DFT results

Task: estimate the PET-OMAD-S (machine-learned potential) result for In$_{Sn}$ in Pb3 Se2 Sn1 Te2 in P4mm, tetragonal (1/4 substitution) (remark: doubtful: it includes the strain energy of another functional's geometry).
Answer: substitution energy 0.0 eV

Q: What does r²SCAN+rVV10+SOC give for Ge$_{P}$ in Au1 P1 Se4 in P$\bar{1}$, triclinic (1/6 substitution) (remark: doubtful: it includes the strain energy of another functional's geometry)?
A: The substitution energy is 0.3 eV.

Task: estimate the HSE06 result for In$_{Al}$ (next to 2 Al and 6 Cu) in Al3 Ca2 Cu7 in P2/m, monoclinic (1/6 substitution) (remark: doubtful: it includes the strain energy of another functional's geometry).
Answer: substitution energy 0.3 eV

Task: estimate the MACE-MPA-0 (machine-learned potential) result for Bi$_{Ta}$ (site 4 of 4) in a sheet of Se10 Ta4 W1 (1/8 substitution).
Answer: substitution energy 3.0 eV

Task: estimate the BEEF-vdW result for Be$_{As}$ in TaAs (tantalum monoarsenide) in I4$_{1}$md, tetragonal (1/18 substitution) (remark: doubtful: it includes the strain energy of another functional's geometry).
Answer: substitution energy 2.5 eV

Q: What does r²SCAN give for Ga$_{Zn}$ in In2 Sr2 Zn1 in C2/m, monoclinic (1/6 substitution)?
A: The substitution energy is -0.5 eV.

Task: estimate the r²SCAN result for Ni$_{Zn}$ (site 1 of 4) in Ag1 Ir2 Zn9 in P4/mmm, tetragonal (1/36 substitution).
Answer: substitution energy -0.2 eV

Task: estimate the r²SCAN+D3(BJ) result for I substituting for S (site 1 of 2) in TaS2H in R3m (1 in 14).
Answer: substitution energy 2.3 eV

Task: estimate the PET-OMat-S (machine-learned potential) result for Hg substituting for Tl in Tl3TaS4 in I-43m (1 in 12).
Answer: substitution energy 1.1 eV

Task: estimate the PET-OMat-S (machine-learned potential) result for S$_{As}$ in As1 Sb1 Sr3 in Pmmn, orthorhombic (1/6 substitution).
Answer: substitution energy -1.2 eV

Q: What does r²SCAN+rVV10 give for Bi substituting for Pb (next to 4 S and 2 Se) in PbSnSSe in P2/m (1 in 8) (remark: doubtful: the cells may differ in a second way, such as a distortion that only some of them made, so their differences needn't come from the stated change)?
A: The substitution energy is 0.9 eV.

Task: estimate the r²SCAN result for Hg substituting for In in HfPdIn in P31m (1 in 9).
Answer: substitution energy 0.4 eV

Task: estimate the HSE06 result for Al substituting for Ga (next to 6 Cr, 4 Ga and 4 Mn) in Cr3MnGa2 in P4mm (1 in 8) (remark: doubtful: it includes the strain energy of another functional's geometry).
Answer: substitution energy -0.5 eV

Task: estimate the HSE06 result for In substituting for Si in Ti5Si3 in P63/mcm (1 in 12).
Answer: substitution energy 2.5 eV

Task: estimate the HSE06 result for Sb$_{As}$ in As1 Mg1 Pt5 in P4/mmm, tetragonal (1/4 substitution) (remark: doubtful: it includes the strain energy of another functional's geometry).
Answer: substitution energy 0.3 eV

Task: estimate the AM05 result for Au$_{Zn}$ (site 2 of 3) in Al3 La2 Si1 Zn4 in C222, orthorhombic (1/12 substitution) (remark: doubtful: it includes the strain energy of another functional's geometry).
Answer: substitution energy -0.9 eV

Task: estimate the PBEsol result for Si$_{Al}$ in Al1 C1 Nb1 Zr1 in P$\bar{3}$m1, trigonal (1/8 substitution).
Answer: substitution energy -0.4 eV

Q: What does HSE06 give for Pb$_{In}$ (site 2 of 4) in Ga3 In4 P3 Sb4 in P1, triclinic (1/8 substitution) (remark: doubtful: it includes the strain energy of another functional's geometry)?
A: The substitution energy is 1.3 eV.

Q: What does PBEsol give for Ti$_{Si}$ (4-fold site) in benitoite-type BaSi$_{4}$O$_{9}$ (1/8 substitution)?
A: The substitution energy is -0.2 eV.

Task: estimate the r²SCAN result for C$_{Si}$ in Hf1 Si1 W1 in Pnma, orthorhombic (1/8 substitution).
Answer: substitution energy 2.1 eV

Q: What does HSE06 give for Cu$_{In}$ in h-yttrium indate (1/6 substitution)?
A: The substitution energy is 3.7 eV.

Q: What does PET-OMAD-S (machine-learned potential) give for Nb substituting for Zr in HfZrMoZn in P4mm (1 in 8)?
A: The substitution energy is 0.2 eV.

Q: What does r²SCAN give for Lu$_{Y}$ in Pt1 Si1 Y1 in Pnma, orthorhombic (1/8 substitution)?
A: The substitution energy is 0.1 eV.

Q: What does PBEsol give for P substituting for As (5-fold site) in LaAs5 in P21/m (1 in 30)?
A: The substitution energy is 0.0 eV.